Computed values

| formula | case | method | remark | log10(R_W(110)/R_TiO2) for uptake at 150 °C | log10(R_W(110)/R_TiO2) for uptake at 250 °C | log10(R_W(110)/R_TiO2) for uptake at 350 °C |
|---|---|---|---|---|---|---|
| bare tungsten(110) versus amorphous TiO2, OH coverage 4.1 nm⁻² | initial uptake of TiCl4 with no inhibitor, precursor pressure at the surface 10 Pa | transition-state theory on rev-vdW-DF2//r2SCAN+rVV10 (no better than guessing on published processes) | this method missed its lab check on sticking probabilities; first steps on ideal surfaces, not a film's selectivity; one patch of a glass that a learned potential made; this approach missed its lab check on selectivity; uptake on TiO2 may be too high; uptake on W(110) may be too high | 0.0 | 0.0 | 0.0 |